First-principles data

HSE06-D3(BJ)//r2SCAN+rVV10 predicts that the etch step (*Si)SiBr3 + HCl(g) → *SiH + SiBr3Cl(g) (HCl breaking the last Si-Si back bond) on Si(111), with one H on each top Si atom (1.15 nm² cell) (remark: not checked against measurements) has an adsorption energy before reaction (negative if bound) of -0.25 eV, a reaction energy (from the separated reactants to the separated products) of -0.05 eV, a reaction energy (from the separated reactants to the adsorbed products, before desorption) of -0.40 eV and a desorption energy of the gaseous product of 0.35 eV.
ωB97M-V//r2SCAN+rVV10 gives the reaction O-H* + SiHCl3 → O-SiHCl2* + HCl (first ligand exchange) on hydroxylated α-cristobalite SiO$_2$(101) with 4.9 single silanols per nm² (in-plane supercell area 1.63 nm²) (remark: not checked against measurements) an adsorption energy before reaction (negative if bound) of -0.46 eV, a reaction energy (from the separated reactants to the separated products) of -0.44 eV, a reaction energy (from the separated reactants to the adsorbed products, before desorption) of -0.78 eV and a desorption energy of the gaseous product of 0.35 eV.